Computed values

In replacing Zn (4-fold site) in tetragonal Y$_{2}$AgZn$_{3}$Ga$_{4}$ (P$\bar{4}$m2, #115) (substituted fraction x = 1/12) was studied in DFT (LDA), where its average DOS within approximately ±0.4 eV of the Fermi level equals 0.336 states/eV per atom.
Neutral Sr on the Mg site (site 2 of 3) in rhombohedral SrCa$_{2}$Mg$_{9}$ (R$\bar{3}$m, #166) (48-atom supercell) was studied in DFT-r2SCAN, where its average DOS within approximately ±0.4 eV of the Fermi level equals 0.575 states/eV per atom.
Within DFT-PBEsol, neutral Ir on the Ni site in orthorhombic Hf$_{5}$IrNi$_{2}$ (Fmmm, #69) (32-atom supercell) is found to have an average DOS within approximately ±0.4 eV of the Fermi level of 0.986 states/eV per atom.
Within DFT-r2SCAN, Ta replacing Nb in rhombohedral Hf$_{3}$NbMo$_{2}$N$_{6}$ (R3, #146) (substituted fraction x = 1/4) is found to have an average DOS within approximately ±0.4 eV of the Fermi level of 0.267 states/eV per atom.